| compound | system | method | remark | minimum approach distance at an energy of 1000 eV [Å] | minimum approach distance at an energy of 3000 eV [Å] |
|---|---|---|---|---|---|
| pair of neutral F and In atoms in vacuum | lowest electronic state found, head-on collision, by centre-of-mass energy | scalar-relativistic Hartree-Fock | not checked against measurements | 0.4806 | 0.3129 |